Simulation summary

Q: What does r²SCAN give for Y2FeAgC in P4/mmm?
A: The density of states at the Fermi level is 0.39 per eV per atom.

Q: What does r²SCAN give for Ba2AgIn4Sn3 in P-4m2?
A: The density of states at the Fermi level is 0.37 per eV per atom.

Q: What does r2SCAN+U+rVV10 give for KPb₂MnBr₈ in P2/m, No. 10?
A: The density of states at the Fermi level is 0.32 per eV per atom.

Task: estimate the r²SCAN result for Zr2TiNiPd3As4 in Pm.
Answer: density of states at the Fermi level 0.13 per eV per atom

Q: What does r²SCAN give for NiPt₆Zn in P4/mmm, No. 123?
A: The density of states at the Fermi level is 1.10 per eV per atom.

Task: estimate the r²SCAN result for Mg₂Pd₅In in Pbam, No. 55.
Answer: density of states at the Fermi level 0.21 per eV per atom

Q: What does r2SCAN+rVV10 give for Ba3Ag2P4 in C2/m?
A: The density of states at the Fermi level is 0.36 per eV per atom.

Q: What does r²SCAN give for Sc3Rh4Ga in R-3m?
A: The density of states at the Fermi level is 0.17 per eV per atom.

Task: estimate the r²SCAN result for YZrZn₁₀ in Pmmm, No. 47.
Answer: density of states at the Fermi level 0.30 per eV per atom

Q: What does r²SCAN give for Na₄CdTl₃ in P4̄m2, No. 115?
A: The density of states at the Fermi level is 0.24 per eV per atom.

Task: estimate the r²SCAN result for FeNi12As3 in P4/mmm.
Answer: density of states at the Fermi level 0.82 per eV per atom

Task: estimate the r2SCAN+rVV10 result for Cs2Cu2AuBr6 in C2/m.
Answer: density of states at the Fermi level 0.20 per eV per atom

Q: What does r²SCAN give for Mg₂PdAl₆ in P3̄m1, No. 164?
A: The density of states at the Fermi level is 0.31 per eV per atom.

Task: estimate the r2SCAN+rVV10 result for In₁₂Sn₂Bi₇ in P6̄, No. 174.
Answer: density of states at the Fermi level 0.45 per eV per atom

Task: estimate the r²SCAN result for Co in P6/mmm, No. 191.
Answer: density of states at the Fermi level 0.74 per eV per atom

Task: estimate the r²SCAN result for Gd₂ThP₃ in Immm, No. 71.
Answer: density of states at the Fermi level 0.28 per eV per atom

Q: What does r²SCAN give for Ca₂Au₅Si₃ in Cmc2₁, No. 36?
A: The density of states at the Fermi level is 0.33 per eV per atom.

Q: What does r²SCAN give for NbPt₄ in Imma, No. 74?
A: The density of states at the Fermi level is 0.38 per eV per atom.

Task: estimate the r2SCAN+U+rVV10 result for TlAgMnBr5 in C2/c.
Answer: density of states at the Fermi level 0.28 per eV per atom

Task: estimate the r²SCAN result for Ca₃Pt₈As in R3m, No. 160.
Answer: density of states at the Fermi level 0.44 per eV per atom

Q: What does r²SCAN give for Ba₂CuAu₆In in C2/m, No. 12?
A: The density of states at the Fermi level is 0.39 per eV per atom.

Q: What does r²SCAN give for Gd₂VZnAs₂O₂ in P4̄m2, No. 115?
A: The density of states at the Fermi level is 0.31 per eV per atom.

Task: estimate the r²SCAN result for Cu₅NiS₄ in Pmmn, No. 59.
Answer: density of states at the Fermi level 0.40 per eV per atom

Q: What does r²SCAN give for Nb₂Pd₈Ga in Immm, No. 71?
A: The density of states at the Fermi level is 0.42 per eV per atom.

Task: estimate the r²SCAN result for EuFeOSe in P4/nmm, No. 129.
Answer: density of states at the Fermi level 0.90 per eV per atom

Q: What does r²SCAN give for V₄Si₂N in Pbam, No. 55?
A: The density of states at the Fermi level is 0.59 per eV per atom.

Task: estimate the r²SCAN result for CuAg2Au in I4/mmm.
Answer: density of states at the Fermi level 0.27 per eV per atom

Q: What does r²SCAN give for LuNi₄Au in F4̄3m, No. 216?
A: The density of states at the Fermi level is 0.86 per eV per atom.

Task: estimate the r²SCAN result for MnNi₂Pt₃ in Cmmm, No. 65.
Answer: density of states at the Fermi level 0.71 per eV per atom

Q: What does r2SCAN+rVV10 give for In₂BiAs in I4̄2d, No. 122?
A: The density of states at the Fermi level is 0.004 per eV per atom.

Q: What does r²SCAN give for Pd₉Au₂In in P4/mmm, No. 123?
A: The density of states at the Fermi level is 0.96 per eV per atom.

Task: estimate the r²SCAN result for Sr₂Rh₄PdSn₃ in P4̄m2, No. 115.
Answer: density of states at the Fermi level 0.40 per eV per atom